Simulation summary

crystal; space group; system; theory; remark; result
Cu5InP; P4/mmm; -; r2SCAN+rVV10; -; density of states N(E) averaged over approximately EF ± 0.2 eV 0.263 states/eV per atom
AlCaZn; F-43m; -; DFT-PBEsol; -; "density of states N(E) averaged over approximately EF ± 0.2 eV 0.968 states/eV per atom; average vF 3.215 10⁵ m/s; orientationally averaged unscreened plasma frequency 3.866 eV; direction-averaged ρλ 13.65 10⁻¹⁶ Ω m²"
SrPtAl2; R-3m; -; r2SCAN+SOC; -; "density of states N(E) averaged over approximately EF ± 0.2 eV 0.686 states/eV per atom; average vF 3.999 10⁵ m/s"
CaF2-type NiSi2; -; +0.75% biaxial strain in the (110) plane; HISS; -; "density of states N(E) averaged over approximately EF ± 0.2 eV 0.223 states/eV per atom; average vF 7.739 10⁵ m/s; E_strain 0.667 meV/atom; average of the two in-plane principal stresses (tension taken as positive) 1.747 GPa"
SeSiTh; I4/mmm; +3% shear strain between [110] and [001]; WC; -; density of states N(E) averaged over approximately EF ± 0.2 eV 0.169 states/eV per atom
La2YCd; P4/mmm; -; SCAN+rVV10; doubtful; density of states N(E) averaged over approximately EF ± 0.2 eV 1.294 states/eV per atom
Ca2InPd3; R-3m; -; r2SCAN+D3(BJ)-ATM; -; density of states N(E) averaged over approximately EF ± 0.2 eV 0.427 states/eV per atom
ZrAuF6; P-1; -; HSE06+D3(BJ); -; density of states N(E) averaged over approximately EF ± 0.2 eV 0.519 states/eV per atom